Computed values

Compound  Space group  Case  Functional  Result  experiment
ZrWMoO8 (zirconium tungstomolybdate)  P3m1  -  the RPA on parting layers (on PBEsol's orbitals, with r2SCAN+D4's spacing and relaxation)  exfoliation energy by the RPA 25.3 meV/Å²  -
CaVO2  R-3m  -  r2SCAN+U  magnetic moment 0.00 μB per atom  -
Ag2MgSnSeS3  Cm  -  DFT-HSE06  calculated band gap 1.44 eV  -
Pb4Sb2Te2S5  R-3m  scheme: MBD-FI, parts: layers  HSE06+TS (on r2SCAN+rVV10's structures)  exfoliation energy in HSE06+TS 16.7 meV/Å²  -
Mg5Al7O16  P2/m  neutral O vacancy, O-rich  DFT-r2SCAN  formation energy 0.33 eV  -
ZrAl4C4  P-3m1  He_i  DFT-r2SCAN  change of the cell's net moment with one He atom added 0.00 μB  -
MgP4 (magnesium tetraphosphide)  P21/c  -  r2SCAN+rVV10  density 2.52 g/cm³; energy above competing phases -111 meV/atom; cohesive energy 3.60 eV/atom  density 2.56 g/cm³ (CdP4 type, powder, directly measured density)
Ta5Si3N  P63/mcm  dilute Cd solute  DFT-r2SCAN  heat of solution of Cd on Ta's site 2.26 eV; heat of solution of Cd on Ta's site at saturation 2.26 eV; change of volume by one atom of Cd on Ta's site 3.2 Å³  -